DFT results

Compound, Theory, Remark, Result
"Na/Si(100)-p(2×2) (single adatom, clean surface with buckled dimers)", HSE06//r²SCAN+rVV10, the same calculation in r2SCAN+rVV10 missed its lab check on barriers; probably depends on the cell's size; may depend on the cell and k-mesh, adatom migration barrier for hopping in the second most favorable direction 0.268 eV
Zr_1 on Al(110), PBEsol, "the same calculation in r2SCAN+rVV10 missed its lab check on barriers; the adatom is metastable, as it's lower once it enters or rearranges the surface", adatom migration barrier for hopping in the second most favorable direction 2.078 eV; adatom–substrate atom exchange barrier 0.070 eV
"O adatom on clean anatase-TiO2(101), single-adatom limit", HSE06//r²SCAN+rVV10, the same calculation in r2SCAN+rVV10 missed its lab check on barriers, adatom migration barrier for hopping in the second most favorable direction 1.738 eV